At the hybrid DFT (HSE06) level, the gadolinium indium oxide Gd3InO in No. 221 (remark: doubtful: it includes the strain energy of another functional's geometry) shows a formation energy of -1.42 eV/atom.
At the DFT (r2SCAN) level, Ru3Ni2GeSi4 in No. 38 shows a formation energy of -0.38 eV/atom.
At the PET-OMat-S (machine-learned potential) level, Nb6AgAu3 intermetallic in No. 38 shows a formation energy of -0.09 eV/atom.
At the DFT (r2SCAN) level, the uranium nickel antimonide UNiSb2 in No. 129 (remark: not the ground state; doubtful) shows a formation energy of -0.53 eV/atom.
According to DFT (r2SCAN), RbK2P in P4/mmm (P4/mmm order with 67% unlike pairs) has a formation energy of -0.07 eV/atom.
According to vdW-DF-C09, AgAl2S3I in No. 8 (remark: doubtful: it includes the strain energy of another functional's geometry) has a formation energy of -0.95 eV/atom.
At the DFT (LDA) level, ScGe2BiTe5 in No. 156 (remark: doubtful: it includes the strain energy of another functional's geometry) shows a formation energy of -0.41 eV/atom.
At the DFT (r2SCAN) level, TaW3Se8 in P-6m2 (remark: doubtful: it includes the strain energy of another functional's geometry) shows a formation energy of -0.67 eV/atom.
According to r2SCAN-L, AgCrRh2 intermetallic in No. 123 has a formation energy of 0.07 eV/atom.
At the r2SCAN+rVV10 level, Ca2MgAg4Ga3 intermetallic in No. 115 shows a formation energy of -0.28 eV/atom.
According to DFT-PBEsol, FeRhAu intermetallic in No. 129 has a formation energy of 0.06 eV/atom.
According to SevenNet-l3i5 (machine-learned potential), Pb4N2HBr in No. 166 has a formation energy of 0.27 eV/atom.
According to DFT (LDA), TiGeO4 in No. 65 has a formation energy of -2.71 eV/atom.
At the PET-MAD-S 1.6 (machine-learned potential) level, Zr2WAl in P4/mmm shows a formation energy of -0.17 eV/atom.
At the DFT (LDA) level, Mo3Co2Cu3 intermetallic in No. 155 (remark: doubtful: it includes the strain energy of another functional's geometry) shows a formation energy of 0.33 eV/atom.
According to TM, the hafnium platinum telluride Hf3PtTe8 in No. 164 (remark: doubtful: it includes the strain energy of another functional's geometry) has a formation energy of -0.73 eV/atom.
According to hybrid DFT (HSE06), Lu2TaNbN4O2 in No. 6 has a formation energy of -1.95 eV/atom.
According to MACE-MPA-0 (machine-learned potential), BaPtGe2 in R-3m has a formation energy of -0.71 eV/atom.
According to PET-MAD-S 1.6 (machine-learned potential), the calcium copper antimonide CaCu4Sb2 in No. 136 has a formation energy of -0.28 eV/atom.
At the r2SCAN+SOC level, the silver selenide Ag2Se3 in No. 71 (remark: doubtful: it includes the strain energy of another functional's geometry) shows a formation energy of 0.10 eV/atom.
According to DFT (r2SCAN), La5P4S in No. 71 has a formation energy of -2.00 eV/atom.
According to r2SCAN-L, Co3Au7 intermetallic in No. 12 (remark: doubtful: it includes the strain energy of another functional's geometry) has a formation energy of 0.24 eV/atom.
According to SevenNet-0 (machine-learned potential), Co2Ni3Pt5Cu6 intermetallic in No. 1 (ordered P1 structure with 62% unlike-atom pairs) has a formation energy of -0.02 eV/atom.
According to DFT (LDA), C2H4As4 in Cc (remark: doubtful: it includes the strain energy of another functional's geometry) has a formation energy of 0.11 eV/atom.